Calculated properties

Calculations on CoIr in No. 166 (-2.25% biaxial strain in the (0001) plane) with PBE (remark: not the ground state) yield a N(E) within ~0.2 eV of EF of 1.419 states/eV per atom, an average electron speed at the Fermi level of 3.799 10⁵ m/s, a spin polarisation in the vicinity of the Fermi level of -6.95 %, a max. atomic spin moment ms of 1.497 μB, an E(ε) − E(0) of 28.43 meV per atom and a mean in-plane stress (negative in compression) of -16.45 GPa.
Calculations on B2 CdCa in No. 221 with r2SCAN yield a N(E) within ~0.2 eV of EF of 0.600 states/eV per atom and an average electron speed at the Fermi level of 7.868 10⁵ m/s.
With WC, we obtain for AlGaAs2 in P4/mmm a N(E) within ~0.2 eV of EF of 0.500 states/eV per atom and an average electron speed at the Fermi level of 7.024 10⁵ m/s.
Calculations on NiHfGe₂Si₂ in No. 22 with PBEsol yield a N(E) within ~0.2 eV of EF of 0.569 states/eV per atom.
Calculations on Si₅C₃Ge₂ in No. 119 (+3.6% uniaxial strain along [001], other dimensions held) with PBE yield a N(E) within ~0.2 eV of EF of 0.236 states/eV per atom and a uniaxial stress (tension positive) of 7.766 GPa.
With AM05, we obtain for AlGaNSb in No. 160 a N(E) within ~0.2 eV of EF of 0.336 states/eV per atom.
Calculations on SnNi₂Mo in No. 225 (+1.5% biaxial strain in the (001) plane) with LDA yield a N(E) within ~0.2 eV of EF of 1.340 states/eV per atom, an average electron speed at the Fermi level of 2.236 10⁵ m/s, a spin polarisation in the vicinity of the Fermi level of 13.48 % and a max. atomic spin moment ms of 0.297 μB.
Calculations on VHf₂Sc in No. 25 with PBE yield a N(E) within ~0.2 eV of EF of 1.099 states/eV per atom, an average electron speed at the Fermi level of 2.266 10⁵ m/s, a spin polarisation in the vicinity of the Fermi level of 21.46 % and a max. atomic spin moment ms of 1.229 μB.
With PBE+D3(BJ), we obtain for Pt₂VSe₄Te₂ in No. 164 (at 6 GPa) a N(E) within ~0.2 eV of EF of 0.460 states/eV per atom, a spin polarisation in the vicinity of the Fermi level of 66.84 % and a max. atomic spin moment ms of 1.651 μB.
With LAK, we obtain for PbNbBa₂O₆ in No. 123 a N(E) within ~0.2 eV of EF of 0.083 states/eV per atom.
With PBE, we obtain for Sn₄Ni₃Pt in No. 160 a N(E) within ~0.2 eV of EF of 0.391 states/eV per atom.
With PBEsol, we obtain for NiPt₂Co in No. 160 a N(E) within ~0.2 eV of EF of 1.164 states/eV per atom, an average electron speed at the Fermi level of 3.541 10⁵ m/s, a spin polarisation in the vicinity of the Fermi level of -54.72 %, a max. atomic spin moment ms of 1.874 μB, a direction-averaged ωp of 6.715 eV and an ωp (basal plane) of 7.389 eV.
Calculations on ReHfS₂Se₂ in No. 187 with PBE yield a N(E) within ~0.2 eV of EF of 0.404 states/eV per atom.
With PBE, we obtain for rocksalt BP a N(E) within ~0.2 eV of EF of 0.376 states/eV per atom, an average electron speed at the Fermi level of 11.09 10⁵ m/s and an E − EZB of 1067 meV per atom.
With vdW-DF-cx, we obtain for PbSi₃C₂Ge₂ in No. 156 a N(E) within ~0.2 eV of EF of 0.160 states/eV per atom.
Calculations on CoW₂B₂ in No. 71 (at 6 GPa) with PBE yield a N(E) within ~0.2 eV of EF of 0.468 states/eV per atom.
Calculations on CuPtTa₂ in No. 123 with PBE yield a N(E) within ~0.2 eV of EF of 0.906 states/eV per atom.
With MS2, we obtain for Ni2AlSb in P4mm (+3% biaxial strain in the (100) plane) a N(E) within ~0.2 eV of EF of 0.362 states/eV per atom and an average electron speed at the Fermi level of 5.103 10⁵ m/s.
Calculations on NiMn₃N in No. 221 (+1.5% uniaxial strain along [001]) with PBEsol (remark: doubtful) yield a N(E) within ~0.2 eV of EF of 0.995 states/eV per atom.
Calculations on a sheet of HfSnSe2Te2 (-1.5% biaxial strain in its plane) with LDA yield a N(E) within ~0.2 eV of EF of 0.264 states/eV per atom.
Calculations on ReMoP₂Cl₂ in No. 8 (-4.5% biaxial strain in the (100) plane) with PBE+D3(BJ) yield a N(E) within ~0.2 eV of EF of 0.483 states/eV per atom, an E(ε) − E(0) of 49.93 meV per atom and a mean in-plane stress (negative in compression) of -10.56 GPa.
With LDA, we obtain for NiRu₃GeSi₃ in No. 6 (on the lattice of Pt3NiGeSi3) a N(E) within ~0.2 eV of EF of 0.774 states/eV per atom.
Calculations on a two-dimensional crystal of SnVSe₄ with PBE yield a N(E) within ~0.2 eV of EF of 0.479 states/eV per atom.
Calculations on AlCu₂Ru in No. 123 with PBE yield a N(E) within ~0.2 eV of EF of 0.690 states/eV per atom and an average electron speed at the Fermi level of 3.199 10⁵ m/s.
Calculations on ordered Sn₀.₅Ge₀.₂₅Si₀.₂₅ in No. 25 with PW91 (remark: doubtful) yield a N(E) within ~0.2 eV of EF of 0.067 states/eV per atom.
With PBEsol, we obtain for WCrN₂ in No. 166 (remark: not the ground state) a N(E) within ~0.2 eV of EF of 0.543 states/eV per atom, an average electron speed at the Fermi level of 4.415 10⁵ m/s, a spin polarisation in the vicinity of the Fermi level of 31.74 % and a max. atomic spin moment ms of 2.561 μB.
With LDA, we obtain for SnCdTi₄C₂ in No. 187 a N(E) within ~0.2 eV of EF of 0.424 states/eV per atom.
With PBEsol, we obtain for PdPt in P-3m1 (on the lattice of PdNi) a N(E) within ~0.2 eV of EF of 1.969 states/eV per atom and an average electron speed at the Fermi level of 2.741 10⁵ m/s.
With PBEsol, we obtain for Al₂Cu₃Ag₃ in No. 166 (-1.2% biaxial strain in the (0001) plane) (remark: doubtful: the k-mesh, or the interpolation on it, may be too coarse) a N(E) within ~0.2 eV of EF of 0.275 states/eV per atom.
With PBE+D3(BJ), we obtain for TiWSe₂Te₂ in No. 187 a N(E) within ~0.2 eV of EF of 0.515 states/eV per atom.
Calculations on NiPdGe in No. 156 (-1.6% biaxial strain in the (0001) plane) with AM05 yield a N(E) within ~0.2 eV of EF of 0.450 states/eV per atom.
Calculations on Al₄CuRu in No. 123 (+2% biaxial strain in the (001) plane) with WC yield a N(E) within ~0.2 eV of EF of 0.354 states/eV per atom.